Sc7Pd3H8 [P4/mmm], element: H
functional: r2SCAN, harmonic
single-axis r.m.s. atomic displacement √⟨u²⟩ of H at T = 298 K (r2SCAN meta-GGA): 0.132 Å